According to SG4, semseyite (Pb9Sb8S21) (under +3.38% shear between [100] and [010]) has a strain energy of 2.369 meV per atom and a shear stress τ of 0.917 GPa. According to N12, In5GaSb5As [P3m1] (+1.5% biaxial strain in the (0001) plane, other dimensions held) has a strain energy of 4.406 meV per atom and a direction-averaged in-plane stress σip (positive for tension) of 1.443 GPa. At the MACE-MPA-0 (machine-learned potential) level, Zn4SeTe2S [Cm] (uniaxial strain ∥ [001]: +1.6%, transverse dimensions constant) shows a strain energy of 1.648 meV per atom and a uniaxial stress (tension positive) of 1.282 GPa. At the r²SCAN level, delafossite CuGaO2 [R-3m] (+1.12% shear strain between [1-100] and [0001]) shows a strain energy of 0.138 meV per atom and a shear stress τ of 0.346 GPa. According to r²SCAN+D3(BJ), Bi3SbSe2Te4 [Pm] (biaxial ε∥ = +2%, (010) plane) has a strain energy of 4.564 meV per atom and a direction-averaged in-plane stress σip (positive for tension) of 1.085 GPa. According to HSE06, fluorite calcium fluoride ((110) biaxial strain, ε∥ = +3%, ε⊥ = 0) (remark: doubtful) has a strain energy of 13.56 meV per atom. According to MACE-MPA-0 (machine-learned potential), CuGa2PS2 [I-4m2] (uniaxial [001] strain of +4.5%) has a strain energy of 6.018 meV per atom and a uniaxial stress (tension positive) of 2.247 GPa. At the r²SCAN level, antiferrodistortive STO (biaxial ε∥ = +0.75%, (110) plane) shows a strain energy of 1.398 meV per atom and a direction-averaged in-plane stress σip (positive for tension) of 2.800 GPa.